{"formula": "2H-BaNiO3", "sg": "P63/mmc", "case": "Sc substituting for Ni, 1 in 6", "xc": "hybrid DFT (HSE06)", "calculated widest gap near the Fermi level [eV]": 2.955, "calculated gap between filled and empty levels [eV]": 0.000, "net spin moment of the cell [μB]": 1, "largest spin moment on one atom [μB]": 0.124}
{"formula": "HfZr₂Se₂Te₄", "sg": "No. 1", "case": "I incorporated on the Te sublattice (site 1 of 4), 1 in 16", "xc": "r2SCAN+D3(BJ)", "lattice constant a [Å]": 3.918, "lattice constant b [Å]": 6.635, "lattice constant c [Å]": 10.35, "mean distance from the doped site to its 3 nearest neighbours [Å]": 3.013, "change in volume per atom [%]": 0.326}
{"formula": "WRu₂Pt", "sg": "No. 63", "xc": "DFT (r2SCAN)", "calculated band gap [eV]": 0.0}
{"formula": "ZnSnPSb", "sg": "No. 24", "case": "Se incorporated on the P sublattice, 1 in 8", "xc": "DFT-PBEsol", "substitution energy [eV]": -0.1}
{"formula": "Hf₂ZrSnS₈", "sg": "No. 12", "case": "ultrathin sheet, 2 layers", "xc": "HSE06+D3(BJ)", "electron affinity [eV]": 5.4}
{"formula": "Cd₄S₃Te(112̄0)", "sg": "No. 160", "case": "6.3 Å film", "xc": "hybrid DFT (HSE06)", "surface energy [J/m2]": 0.3}
{"formula": "Ba₂Ag₄Sn₃Bi", "sg": "No. 115", "case": "neutral Bi antisite on the Ag site (site 2 of 3), 30-atom cell", "xc": "r2SCAN+SOC", "density of states within about 0.4 eV of the Fermi level [states/eV per atom]": 0.395}
{"formula": "MgCdZnO3", "sg": "C2/m", "case": "neutral Cd-on-Mg antisite, 36-atom cell, from the pure elements", "xc": "PET-OMat-S (machine-learned potential)", "defect formation energy [eV]": 3.3}
{"formula": "TaNbAsP", "sg": "No. 7", "case": "neutral vacancy on the P sublattice (next to 4 Nb and 2 Ta), 32-atom cell, from the pure elements", "xc": "hybrid DFT (HSE06)", "remark": "doubtful: it includes the strain energy of another functional's geometry", "defect formation energy [eV]": 5.0}
{"formula": "CoCu2Al4", "sg": "C2/m", "case": "(110) surface, 7.9 Å film", "xc": "rev-vdW-DF2", "density of states within about 0.2 eV of the Fermi level [states/eV per atom]": 0.524}
{"formula": "Cd₂Hg₈S₅Se₅", "sg": "No. 1", "case": "Te incorporated on the Se sublattice (site 2 of 5), 1 in 10", "xc": "DFT (r2SCAN)", "lattice constant a [Å]": 4.302, "lattice constant b [Å]": 8.608, "lattice constant c [Å]": 15.38, "mean distance from the doped site to its 4 nearest neighbours [Å]": 2.793, "change in volume per atom [%]": 0.981}
{"formula": "Ga3AlP2Sb2", "sg": "R3m", "case": "(11-20) surface, 4.1 Å film", "xc": "hybrid DFT (HSE06)", "calculated band gap [eV]": 2.3}
{"formula": "Ga2BN3", "sg": "Imm2", "case": "(100) surface, 4.4 Å film", "xc": "HLE17", "ionization energy [eV]": 6.5}
{"formula": "GeO", "sg": "No. 31", "lab value": "GeO (phase not stated): formation enthalpy -62.6 kcal/mol (298.15 K, brown form)", "xc": "rVV10", "energy of formation [eV/atom]": -1.3}
{"formula": "UNi4Sn", "sg": "F-43m", "xc": "DFT (LDA)", "density of states within about 0.4 eV of the Fermi level [states/eV per atom]": 1.925, "largest spin moment on one atom [μB]": 0.002}
{"formula": "Ba₂GaSnAs(0 1 0)", "sg": "No. 11", "case": "4.6 Å film", "xc": "HSE12", "ionization energy [eV]": 3.7}